{"formula": "VTc", "sg": "#221", "xc": "phonons alone in r2SCAN, at 300 K", "r2SCAN electron mean free path at 300 K [nm]": 24.7}
{"formula": "LiYCu2Al2", "sg": "#65", "xc": "phonons alone in r2SCAN, at 300 K", "r2SCAN electron mean free path at 300 K [nm]": 8.1}
{"formula": "SrGa2", "sg": "P6/mmm", "xc": "phonons alone in r2SCAN, at 300 K", "r2SCAN electron mean free path at 300 K [nm]": 8.2}
{"formula": "Ba2PtH4", "sg": "I4/mmm", "xc": "phonons alone in r2SCAN, at 300 K", "r2SCAN electron mean free path at 300 K [nm]": 7.4}